* (010)-oriented Au2Sn2Sb surface [#36], film 18.8 angstroms in thickness: HSE12s near-Fermi-level density of states (DOS, window half-width ≈ 0.2 eV) 0.386 states/eV per atom
* ScPdSi [#62], Ge-on-Si substitution, 1/8 substitution: r²SCAN+SOC (remark: doubtful: it includes the strain energy of another functional's geometry) ΔE_sub 0.1 eV
* open-framework Si (Si24) [Cmcm], V substituting for Si (site 2 of 3), 1 in 36: MS-B86bl (remark: doubtful: it includes the strain energy of another functional's geometry) ΔE_sub 2.8 eV
* Ca2Pd3AuSi4 [#115], neutral Ca vacancy, supercell size: 40 atoms: r²SCAN+SOC near-Fermi-level density of states (DOS, window half-width ≈ 0.4 eV) 0.461 states/eV per atom